First-principles data

CaCoH6Li (space group No. 216), (110) slab, 7.1 Å film by HSEsol -> calculated minimum direct band gap 4.253 eV
BaRb2Se4Sn2 (space group No. 12) by HSE12 -> calculated minimum direct band gap 1.387 eV